Crystal & Space group & Method & Average volume per atom [A^3/atom] \\
\hline
PdCrSe3 & P-31m & r2SCAN+rVV10 & 19.6 \\
VPd6Ag & Fm-3m & r²SCAN & 15.1 \\